Computed values

With r2SCAN+rVV10+SOC, we obtain for InAl3As3Sb(11-20) surface [P3m1] (8.3 Å film) (remark: doubtful: it includes the strain energy of another functional's geometry) a surface energy of 0.69 J/m2.
Calculations on a neutral native F interstitial (F_i) in CsAgZrF6 [P312] (27-atom cell) with r²SCAN yield a net spin moment of the cell of 1 μB and a largest spin moment on one atom of 0.565 μB.
With PET-OMAD-S (machine-learned potential), we obtain for a Ga substitutional on Al (GaAl) (next to 10 Al and 2 Ni) in NiAl3 [Pmmm] (1 in 24) a substitution energy of 0.03 eV.
Calculations on Ni substituting for Mg in Mg3N2 [Ia-3] (1 in 24) with LDA yield a net spin moment of the cell of 1.999 μB and a largest spin moment on one atom of 1.215 μB.
With r²SCAN, we obtain for TiNb4WC4 [P-1] a density of states within about 0.4 eV of the Fermi level of 0.386 states/eV per atom.
Calculations on CrZrTaC3(010) surface [Imm2] (4.5 Å film) with r2SCAN+rVV10 yield a work function of 3.52 eV.
With MACE-MPA-0 (machine-learned potential), we obtain for SrS6 [C2/c] a bulk modulus of 13 GPa.
With GGA-PBEsol, we obtain for Ni11AsSi4 [Amm2] (close pair) a density of states within about 0.4 eV of the Fermi level of 0.663 states/eV per atom and an interaction energy of the pair (negative for attraction) of 0.157 eV.